DFT results

With r2SCAN, we obtain for L12 Ni3Ti in Pm-3m, no. 221 a modulus of rigidity of 107 GPa and a modulus of elasticity of 275 GPa.

Calculations on AlB4Fe10Mn4 in P-4m2, no. 115 with r2SCAN yield a modulus of rigidity of 108 GPa and a modulus of elasticity of 275 GPa.

Calculations on C2NTa6 in P312, no. 149 with r2SCAN yield a modulus of rigidity of 149 GPa and a modulus of elasticity of 381 GPa.

Calculations on theta-NTa with r2SCAN yield a modulus of rigidity of 258 GPa and a modulus of elasticity of 625 GPa. In the lab, NTa (ε, P-62m) shows a Young's modulus of 575.65 GPa (293 K).

Calculations on KN3Zr2 in P-3m1, no. 164 with r2SCAN yield a modulus of rigidity of 83 GPa and a modulus of elasticity of 207 GPa.

Calculations on F6LuNa3 in R3, no. 146 with r2SCAN yield a modulus of rigidity of 21 GPa and a modulus of elasticity of 54 GPa.

With r2SCAN, we obtain for Th2Hf2Cu2O in I4/mmm a modulus of rigidity of 30 GPa and a modulus of elasticity of 81 GPa.

Calculations on CoNi3 in Pmma, no. 51 with r2SCAN yield a modulus of rigidity of 88 GPa and a modulus of elasticity of 234 GPa.

Calculations on Ta5WC3 in P3m1 with r2SCAN yield a modulus of rigidity of 152 GPa and a modulus of elasticity of 386 GPa.

With r2SCAN, we obtain for B10GaW2Zr4 in P-6m2, no. 187 a modulus of rigidity of 191 GPa and a modulus of elasticity of 454 GPa.

Calculations on Fe2GeNa2O6 in P43, no. 78 with r²SCAN+U yield a modulus of rigidity of 21 GPa and a modulus of elasticity of 55 GPa.

Calculations on TaVCr in Imma with r2SCAN yield a modulus of rigidity of 99 GPa and a modulus of elasticity of 261 GPa.

Calculations on CN3Ta4 in P-6m2, no. 187 with r2SCAN yield a modulus of rigidity of 236 GPa and a modulus of elasticity of 577 GPa.

With r2SCAN, we obtain for AlTa in R-3m, no. 166 a modulus of rigidity of 101 GPa and a modulus of elasticity of 255 GPa.

With r2SCAN, we obtain for Ga2Hf4N in P4/mmm, no. 123 a modulus of rigidity of 69 GPa and a modulus of elasticity of 177 GPa.

With r²SCAN+rVV10, we obtain for InO6ScTe in P321, no. 150 a modulus of rigidity of 73 GPa and a modulus of elasticity of 191 GPa.

With PBEsol, we obtain for Ca2PbTiO6 in Pmn21 a modulus of rigidity of 75 GPa and a modulus of elasticity of 194 GPa.

With r2SCAN, we obtain for Ca2Hf3O8 in C2/m a modulus of rigidity of 55 GPa and a modulus of elasticity of 144 GPa.

Calculations on Hf2LiRh in Fm-3m, no. 225 with PBEsol yield a modulus of rigidity of 43 GPa and a modulus of elasticity of 117 GPa.

Calculations on CdO in Fm-3m with r²SCAN+rVV10 yield a modulus of rigidity of 55 GPa and a modulus of elasticity of 148 GPa.

With r²SCAN+U, we obtain for CuLaO3 in Pbcm, no. 57 a modulus of rigidity of 54 GPa and a modulus of elasticity of 143 GPa.

Calculations on C2LaNi in Amm2, no. 38 with r2SCAN yield a modulus of rigidity of 83 GPa and a modulus of elasticity of 207 GPa.

Calculations on NTi4Zr in C2/c, no. 15 with r2SCAN yield a modulus of rigidity of 67 GPa and a modulus of elasticity of 173 GPa.

Calculations on AuInNb6 in Pm-3, no. 200 with r2SCAN yield a modulus of rigidity of 48 GPa and a modulus of elasticity of 131 GPa.